Simulation summary

| formula | system | theory | remark | result |
|---|---|---|---|---|
| Rh(hfac)(CO)2* → Rh(hfac)(CO)* + CO* on Rh(111) with 7.6 O atoms nm⁻² preadsorbed | 1.57 nm² cell, hfac: hexafluoroacetylacetonate | r2SCAN+rVV10//rev-vdW-DF2 | the same calculation in rev-vdW-DF2 missed its lab check on clean surfaces' barriers; the layer has a lower arrangement that the search missed; the layer rearranges into a higher form than its reference, and a lower one may exist; the search may have missed a lower arrangement of the layer; the slab's lower magnetic state isn't used | transition-state energy relative to the gas-phase reactant -2.01 eV; coverage-induced shift of the transition-state energy from its clean-surface value, both relative to the gas phase 1.81 eV |
| CH3CH2I(ads) → CH3CHI(ads) + H(ads) on Mo(110) at an O precoverage of 10.7 nm⁻² | surface cell area 1.12 nm² | optB88-vdW//rev-vdW-DF2 | the same calculation in rev-vdW-DF2 missed its lab check on clean surfaces' barriers; the layer has a lower arrangement that the search missed; the layer rearranges into a higher form than its reference, and a lower one may exist; any barrier to entering the layer is left out; further bonds break past the saddle | transition-state energy relative to the gas-phase reactant 0.02 eV |